We ran r²SCAN+rVV10 on Pb2SrBr6 [R-3m] and found that its average Bader volume of Sr is 19.3 Å3, its average Bader volume of Pb is 25.8 Å3 and its average Bader volume of Br is 40.8 Å3.
We ran r²SCAN on RbLaSi(CN2)4 [I-4] and found that its average Bader volume of Rb is 29.5 Å3, its average Bader volume of La is 18.6 Å3, its average Bader volume of Si is 3.2 Å3, its average Bader volume of C is 7.2 Å3 and its average Bader volume of N is 19.5 Å3.
We ran r²SCAN on RhCoHf2As2 [Pm] and found that its average Bader volume of Hf is 13.9 Å3, its average Bader volume of Co is 14.2 Å3, its average Bader volume of Rh is 19.2 Å3 and its average Bader volume of As is 21.1 Å3.
We ran r²SCAN on RuV3S6 [P-1] and found that its average Bader volume of Ru is 13.7 Å3, its average Bader volume of V is 9.1 Å3 and its average Bader volume of S is 20.6 Å3.
We ran r²SCAN+rVV10 on RbSm2CuSe4 [Cmcm] and found that its average Bader volume of Rb is 26.0 Å3, its average Bader volume of Sm is 18.6 Å3, its average Bader volume of Cu is 14.8 Å3 and its average Bader volume of Se is 34.3 Å3.
When Bi7In12Mg [R-3] is calculated with r²SCAN+rVV10, the average Bader volume of Mg is 9.5 Å3, the average Bader volume of In is 26.3 Å3 and the average Bader volume of Bi is 35.8 Å3.
We ran r²SCAN on CrGaCuSe4 [P4_122] and found that its average Bader volume of Cu is 15.0 Å3, its average Bader volume of Ga is 12.0 Å3, its average Bader volume of Cr is 10.6 Å3 and its average Bader volume of Se is 26.6 Å3.
When ZnPd2Sc [Fm-3m] is calculated with r²SCAN, the average Bader volume of Sc is 9.9 Å3, the average Bader volume of Pd is 19.9 Å3 and the average Bader volume of Zn is 13.3 Å3.
When V4O7F5 [P1] is calculated with r²SCAN+U, the average Bader volume of V is 6.5 Å3, the average Bader volume of O is 14.4 Å3 and the average Bader volume of F is 13.6 Å3.
When MnW4 [I4/m] is calculated with r²SCAN, the average Bader volume of W is 16.3 Å3 and the average Bader volume of Mn is 11.6 Å3.
We ran r²SCAN on Nb5Sb4 [I4/m] and found that its average Bader volume of Nb is 16.8 Å3 and its average Bader volume of Sb is 27.3 Å3.
We ran r²SCAN on WN2 [Fd-3m] and found that its average Bader volume of W is 13.3 Å3 and its average Bader volume of N is 21.2 Å3.